First-principles data

Crystal & Case & Method & Remark & Result \\
\hline
O vacancy near the interface of Hf0.5Zr0.5O2 on SiO2 on Si(001) & 4.7 Å into the amorphous Hf0.5Zr0.5O2 from interface 3, the second interface of SiO2 with Hf0.5Zr0.5O2, at a site bonded to 2 Hf + 1 Zr & HISS & one site in one model; includes a wider rearrangement of the stack; not converged with the cell's size; a lower structure may be missing; the same calculation in HSE06 missed its lab check & disproportionation energy U_eff for 2 D^q → D^(q+1) + D^(q−1), q = +1 -0.62 eV \\
gas-phase reaction SiH3N(C(CH3)(NCH3))(CH3) → HMe-amd + SiH2 & HMe-amd: N,N'-dimethylacetamidine & transition-state theory on r²SCAN-D4//PBE0-D3(BJ) with Lindemann falloff & the same calculation in ωB97M-V missed its lab check on main-group rates; the saddle lies below the separated products & log k upper limit (base 10, k in s⁻¹) at 300 °C and 100 Pa N2 -8.1 \\
thermal ALD of CuAl2 on Al-terminated θ-CuAl2(001) from Cu(P(CH3)3)(acac), then Al(N(CH3)2)3, then H2 & doses: 10 Pa for 2 s then 100 Pa for 10 s then 100 Pa for 10 s, with 5 s purges, acac: acetylacetonate & a mean-field microkinetic model on RPBE//rev-vdW-DF2 (worse than guessing on published processes) & this model missed its lab check; the precursor already loosens a ligand as it lands; the model has no sink for the precursor's carbon, so any that stays limits growth; saturation is unsure, as dense layers rebuild the surface; no growth of CuAl2, with solid C favoured; that may be false, as this functional puts deposition too far uphill; not yet steady & net Al GPC at 200 °C -0.044 atoms/nm²; net Cu GPC at 200 °C 0.00 atoms/nm² \\
gas-phase EI fragmentation pathway Al(SiCl3)Cl2 + e⁻ → Al(SiCl3)Cl + Cl⁺ + 2e⁻ & - & r²SCAN-D4//ωB97X-D3(BJ) & not checked against measurements & thermodynamic threshold (T = 0 K) 17.88 eV \\
pristine (0001) facet of Ru & ordered monolayer of the phosphonic acid C8H19O3P (R-PO(OH)2 → RPO3H* + ½ H2, R = octyl), 3.97 × 10¹⁴ molecules/cm², 1 per cell & optB88-vdW on rev-vdW-DF2 geometries & not checked against measurements; noisy by about 0.05 eV & substrate workfunction (WF) before SAM deposition 5.32 eV \\
non-crystalline Si2N2O & reaction Si-O + H2O → Si-OH + H-O of one molecule with one Si-O bond, attack on Si bonded to 1 O and 3 N, cleaving one typical 1.64 Å bond to O that bridges 2 Si at 114° & r²SCAN+rVV10 & not checked against measurements; a learned potential made the glass; other bonds change too & ΔE(free molecule + empty glass → pre-reaction complex) -0.14 eV \\
decomposition of the TiBr adsorbate to Ti and Br adatoms on aluminum-terminated Al3Ti(110) & - & rev-vdW-DF2 & the saddle has no imaginary mode on a rigid slab; the program warned about an electronic state & length of the breaking Ti-Br bond in the transition state 4.88 Å; net charge on the adsorbate at the saddle point (Bader partitioning) -0.38 e; ΔE_ZPE‡ for the forward reaction -0.01 eV \\
an O vacancy with added N near the interface of amorphous Al2O3 on amorphous InGaZn4O7 & 0.1 Å into the amorphous Al2O3 from interface 1 & HSE06 & one site in one model & M_tot (spin) for charge state +3 0.00 Bohr magnetons; shortest bond length of the N atom, to O, charge state +3 1.219 Å; q_IAO(N), charge state +3 -0.19 e \\